Compound & Space group & Case & Method & Ionization energy [eV] \\
\hline
MgBa2B6O12(01-15) & R-3 & - & r²SCAN+rVV10 & 5.92 \\
antifluorite Li2S(1 1 1) & - & - & r²SCAN+rVV10 & 4.81 \\
HfCu2Br6(0 1 0) & C2/m & - & rev-vdW-DF2 & 6.21 \\
Pt6CuS14(1 0 0) & P-1 & - & r²SCAN & 6.08 \\
CsTaN2 & I-42d & (100) surface & r²SCAN+rVV10 & 3.07 \\
ZrSiS4(0 0 1) & P-1 & - & r²SCAN+rVV10 & 6.82 \\
ScOF(0 1 0) & Pca2_1 & - & r²SCAN & 7.47 \\
CsNO2(1 1 0) & Imm2 & - & r²SCAN+rVV10 & 4.34 \\
Sr2O3(1 0 -1) & C2/m & - & r²SCAN+rVV10 & 4.38 \\
Pa3O4N2Br(0001) & R-3m & - & GGA-PBE & 6.89 \\
SnNa2O3(1 0 1) & C2/c & - & r²SCAN & 5.35 \\
BaNaHTe(11-20) & P-6m2 & - & r²SCAN+rVV10 & 4.70 \\